Calculated properties

r²SCAN+rVV10 predicts that the reaction O-H* + MgCp2 → O-Mg(C5H5)* + CpH (first ligand exchange) on hydroxylated anatase TiO2(001), with 4.7 terminal OH per nm² (1.28 nm² cell) (remark: charge probably enters the slab's conduction band, so it's sensitive to the k-mesh and method) has a zero-point correction to E_TS, with the separated reactants as the zero of energy of -0.02 eV. r²SCAN on r²SCAN+rVV10 geometries gives a Si atom (bonded to H and 3 C) of intact adsorbed SiHMe3 on bare Si₀.₅Ge₀.₅(100) in the p(2×2) buckled-dimer reconstruction (adsorbed at a surface density of 0.82 × 10¹⁴ per cm²) (remark: one random arrangement of the alloy; less sure, as electrons probably drifted into a level that the hole pulls down) a Q_Bader of Si (final state, incl. core-hole charge) of 1.68 e and an increase in the adsorbate's Bader electron population with the core hole (an overestimate of the charge transfer) of 0.29. r²SCAN+rVV10 gives a shorted capacitor of polar (Pca21) Hf0.5Zr0.5O2 (001) between Mo(110) electrodes (8 cation planes thick, ordered alloy, bcc Mo strained to fit the film, single domain, polarization counted from cubic fluorite, with Ge in place of all the outermost cations at its top interface, polarized away from the top interface, at the interface that the polarization points away from) (remark: not checked against measurements; an interface reacted; the film became distorted at an interface; the film reconstructed here) an interface distance d from the film's terminal cations to the electrode's first atomic layer of 2.52 angstrom, a buckling of the interfacial electrode plane of 0.46 angstrom, a net Bader charge on the half of the electrode adjacent to the interface of 7.03 e/nm², a mean Bader charge on the outermost oxygen atoms of the film of -1.05 e and a maximum protrusion of film oxygen beyond the film's outermost cations of 1.35 angstrom. DD-PBE0 on HSE06 geometries gives a Ca atom occupying an Al lattice site neighboring a Mg atom occupying an Al lattice site (Ca(Al)–Mg(Al)) in w-aluminum nitride (+1 charge state, S = 3/2, symmetry close to Cs) (remark: a state with opposed spins is lower; the ground state is unsure) an integrated spin density summed over all Al sites of 0.00 electrons, an integrated spin density summed over all Ca sites of 0.14 electrons, an integrated spin density summed over all Mg sites of 0.01 electrons and an integrated spin density summed over all N sites of 2.86 electrons. PBEsol at r²SCAN's lattice gives a P atom occupying a Si lattice site neighboring O at an interstitial site (P(Si)–Oᵢ) in 4H-silicon carbide [P6₃mc] (4H polytype, charge -1, Cs symmetry, local vibrational mode: the 3rd highest of 5, in a phonon gap) (remark: its lab check passed, but had no case like this) a harmonic vibrational wavenumber of 653 cm⁻¹. r2SCAN meta-GGA gives Mn migration along the hcp Ru (11-21)[1-100] symmetric tilt GB (remark: this method missed its lab check) a [1-100] diffusion activation energy, migration plus any defect formation of 3.21 eV, a [11-2-6] diffusion activation energy, migration plus any defect formation of 3.21 eV, an activation energy in the easiest direction minus the bulk value of -1.77 eV and an activation energy of the triple product sδD_gb minus that of bulk diffusion (easiest direction) of -2.14 eV. PBEsol on HSE06 geometries predicts that a Ge atom occupying an Y lattice site neighboring a Si atom occupying an Y lattice site (Ge(Y)–Si(Y)) in cubic yttrium oxide (charge +1, spin 1/2, on the Y site with 6 O at a mean 2.28 Å and the Y site with 6 O at a mean 2.28 Å, about C1 symmetry, nucleus: O with 1 Ge at 1.82 Å and 2 Y at 2.24 to 2.30 Å, 1.82 Å from the atom with the most spin) (remark: this charge is never the stable one) has an a_iso(¹⁷O) of -42.0 MHz, an electron–nuclear dipolar coupling constant T for ¹⁷O (A∥ = A_iso + 2T) of -14.4 MHz, a nuclear quadrupole coupling constant of ¹⁷O of -5.17 MHz and a net spin within the atom's Voronoi cell of 0.094 electrons. PBEsol ΔSCF on r²SCAN+rVV10 geometries gives an O atom (bonded to Mo) of intact adsorbed MoO2Cl2 on pristine (010) facet of β-phase Ga₂O₃ (adsorbed at a surface density of 0.73 × 10¹⁴ per cm²) (remark: its lab check passed, but had no case like this; the surface is metastable, as it has a lower form; at best metastable, as a reacted form is lower; less sure, as electrons probably drifted into a level that the hole pulls down) a binding energy E_b of the oxygen 1s level with respect to the vacuum level of the surface without adsorbates (calibrated to one measured line) of 536.94 eV and a binding energy offset of the oxygen 1s photoemission peak from the substrate's own peak of 0.52 eV. G0W0@ωB97X-D3(BJ)//ωB97X-D3(BJ) gives gaseous BBr3(CO) (name: tribromo(carbonyl)boron) an ionisation energy of occupied level 1, counted from the highest, degenerate levels grouped of 10.2 eV, an ionisation energy of occupied level 2, counted from the highest, degenerate levels grouped of 10.7 eV, an ionisation energy of occupied level 3, counted from the highest, degenerate levels grouped of 11.0 eV, an ionisation energy of occupied level 4, counted from the highest, degenerate levels grouped of 11.3 eV, an ionisation energy of occupied level 5, counted from the highest, degenerate levels grouped of 13.7 eV and an ionisation energy of occupied level 6, counted from the highest, degenerate levels grouped of 15.1 eV. PBEsol on rescaled r²SCAN geometries gives S at an interstitial site (Sᵢ) in tetragonal AlTiN₂ [I4₁/amd] (kick-out configuration with S on the N site, in equilibrium with 1 bar H₂S and 1 bar H₂, provided no compound precipitates) (remark: not checked against measurements; the small cell strains the interstitial, raising its energy) a log10 of the sulfur solubility (atoms per host atom) at 100 °C of -85.3, a log10 of the sulfur solubility (atoms per host atom) at 400 °C of -48.5 and a log10 of the sulfur solubility (atoms per host atom) at 800 °C of -31.3. rev-vdW-DF2 predicts that an ordered monolayer of the alkyne C6H10 (R-C≡CH → RCC* + ½ H2, R = butyl) on clean Au(111) (areal density 5.49 nm⁻², 2-molecule supercell) (remark: this kind of calculation missed its lab check; such changes were mostly too negative; without the herringbone reconstruction) has an overlayer-induced change in work function ΔW of -2.26 eV. r2SCAN meta-GGA gives an O atom (bonded to 1 In, 2 Ga and 1 Zn at 1.93 to 2.27 Å) in In-Ga-Zn oxide (amorphous, 1:4:1 metal atomic ratio) (pristine structure from quench run 4) (remark: such values missed their lab check; a learned potential made the glass) a ¹⁷O quadrupole coupling constant (C_Q) of 2.39 MHz and an electric-field-gradient (EFG) asymmetry η of 0.65. HSE06 hybrid DFT gives Te on O's site in bixbyite In2O3 [Ia-3] (in its lowest form at each charge) (remark: not checked against measurements) a (+2/0) charge transition level above the VBM at -1.5% hydrostatic volume change of 2.213 eV, a (+2/0) charge transition level above the VBM at +1.5% hydrostatic volume change of 2.166 eV, a (+2/0) transition level above the valence band maximum under -2% biaxial (001) in-plane strain, for the lowest-energy orientation of 2.249 eV, a (+2/0) transition level above the valence band maximum under +2% biaxial (001) in-plane strain, for the lowest-energy orientation of 2.165 eV, an ε(+2/0) − E_VBM for the lowest-energy orientation under [110] uniaxial stress at -1% strain of 2.195 eV and an ε(+2/0) − E_VBM for the lowest-energy orientation under [110] uniaxial stress at +1% strain of 2.174 eV. r2SCAN meta-GGA gives an O vacancy with added H near the interface of amorphous ZrO2 on amorphous SiO2 (1.2 Å into the amorphous ZrO2 from interface 1) (remark: one site in one model; the passivant doesn't stay bonded at the defect; includes a wider rearrangement of the stack; an unsure charge correction; its depth differs with its charge; the same calculation in HSE06 missed its lab check) a (+3/+1) charge transition level above the VBM of amorphous ZrO₂ of 3.05 eV. HSE06 on r²SCAN geometries predicts that an O atom (bonded to 3 In; 3.10 Å from the defect) at an O vacancy holding one H (charge -1; as H on metal; the missing O was bonded to 1 In and 3 Zn; nearest metals Zn at 2.2 Å, Zn at 2.2 Å, Zn at 2.2 Å, In at 2.3 Å and Zn at 2.7 Å) in In-Zn-O in the amorphous phase (In:Zn at. ratio 1:1) (remark: such values missed their lab check; a learned potential made the glass; it may ionize in a larger cell; metals trap two of the electrons, and in HSE06 such forms are almost never as stable as charge +1) has a ¹⁷O quadrupole coupling constant (C_Q) of 2.57 MHz. r2SCAN meta-GGA predicts that Pd diffusion along the coincidence-site-lattice interface between Rh(111) and O-terminated α-quartz SiO₂(0001) (13:4 surface unit cells, twist angle 13.9°, in-plane strain in SiO₂ of -1.5% and -1.5%) (remark: this method missed its lab check; an idealized interface) has a [-101] diffusion activation energy, migration plus any defect formation of 2.48 eV, a [1-21] diffusion activation energy, migration plus any defect formation of 2.48 eV, an activation energy in the easiest direction minus the bulk value of -1.09 eV and an activation energy of the triple product sδD_gb minus that of bulk diffusion (easiest direction) of -1.62 eV.